DFT results

r2SCAN gives Co2CaSiSb in I4mm, tetragonal (under biaxial strain of +2.4% in the (001) plane) a calculated band gap of 0.0 eV.